Simulation summary

Q: What does GGA-PBE give for CsRbPb2Sn2O7 (space group P3) (remark: doubtful: it includes the strain energy of another functional's geometry)?
A: The mixing enthalpy with respect to P-3 Cs2Pb2Sn2O7 and P-3 Rb2Pb2Sn2O7 is 0.991 meV atom⁻¹.